{"formula": "cubic La6YS8", "sg": "Fm-3m", "xc": "r²SCAN", "λ⟨ω²⟩ [meV²]": 103, "logarithmic average phonon frequency ω_log in r2SCAN [meV]": 16.2}